Formula	Symmetry	System	Theory	Average surface energy of the two slab faces [J m-2]	Average of the principal surface stresses (mean of both faces, tension positive) [N/m]
rhombohedral Co₃Sn₂S₂ (101̄1)	R3̄m	top layer CoSn, then S and, on the other side, top layer S, then Co₂Sn	r²SCAN	1.15	0.9
cubic BaZn₁₃ (100)	Fm3̄c	top layer Ba, then 2 Zn and, on the other side, top layer 2 Zn, then 2 Zn and 5 Zn	r²SCAN	1.10	1.3
monoclinic Cu₂IrO₅ (201̄)	C2/c	top layer O, then O and Cu and, on the other side, top layer 2 O, then O and Cu	r²SCAN	0.93	-0.1
tetragonal Zr₄RhIr (110)	I422	top layer half a layer of Zr, then Zr	r²SCAN	1.87	1.2